Calculated properties

compound, system, functional, remark, ⁶⁹Ga isotropic hyperfine coupling constant [MHz], ⁶⁹Ga principal hyperfine coupling (smallest in magnitude) [MHz], gallium-69 principal hyperfine parameter A of intermediate magnitude [MHz], principal ⁶⁹Ga hyperfine coupling constant of largest magnitude [MHz]
glassy Ga₂O₃, "Ga atom (neighbours O at 1.84, 1.86, 1.87 and 1.87 Å; nearest metal Ga at 2.89 Å; 6.69 Å from the defect) at an O vacancy holding one H (charge 0; as H on metal; the missing O was bonded to 3 Ga; nearest metals Ga at 2.0 Å, Ga at 2.1 Å, Ga at 2.1 Å, Ga at 3.0 Å and Ga at 3.2 Å)", HSE06 on r2SCAN geometries, not checked against measurements; a learned potential made the glass; this method's Ga and In couplings were 30 to 70% too small in two measured radicals; the isotropic part lacks core polarization; this form is never the stable one in HSE06, 58.7, 56.3, 56.5, 63.2